{"compound": "IrWO4", "space_group": "I41md", "method": "TPSS", "remark": "doubtful: it includes the strain energy of another functional's geometry", "formation energy referenced to the P42/mnm phases of IrO2 and WO2 [meV/atom]": 17.41}
{"compound": "Ir3WO8", "space_group": "Immm", "method": "TM", "remark": "doubtful: the cell and its end members may not have kept one structure", "formation energy referenced to the P42/mnm phases of IrO2 and WO2 [meV/atom]": -20.28}